Computed values

| Crystal | Case | Theory | Remark | Binding energy per atom against isolated adatoms (positive if bound) [eV] | Energy to detach one atom as an isolated adatom [eV] | Energy to split into adsorbed clusters of 4 and 2 atoms [eV] | Energy to split into adsorbed clusters of 3 and 3 atoms [eV] |
|---|---|---|---|---|---|---|---|
| a 6-atom Sn cluster on α-cristobalite SiO2(101) with 4.9 F per nm² | lowest form found, unreacted with the surface | GGA-PBEsol | the same calculation in r2SCAN+rVV10 missed its lab check | 2.76 | 3.75 | 4.51 | 5.08 |